According to r²SCAN, a random alloy of V₁₋ₓCrₓ (x = 0.5) (space group Im-3m) has a mean nearest-neighbour V–V distance of 2.57 Å, a mean separation between nearest-neighbor vanadium and chromium atoms of 2.55 Å and a mean nearest-neighbour Cr–Cr distance of 2.54 Å.

At the r²SCAN level, a random alloy of InₓSc₁₋ₓTaO₄ (x = 0.35) (space group P2/c) shows a mean separation between nearest-neighbor indium and oxygen atoms of 2.16 Å and a mean separation between nearest-neighbor scandium and oxygen atoms of 2.12 Å.

According to r²SCAN, a random alloy of CrₓTi₁₋ₓN (x = 0.25) (space group Fm-3m) has a mean separation between nearest-neighbor chromium and nitrogen atoms of 2.09 Å and a mean separation between nearest-neighbor titanium and nitrogen atoms of 2.11 Å.

According to r²SCAN, a random alloy of Ti0.75V2.25B4 (space group Immm) has a mean separation between nearest-neighbor titanium and boron atoms of 2.31 Å and a mean separation between nearest-neighbor vanadium and boron atoms of 2.29 Å.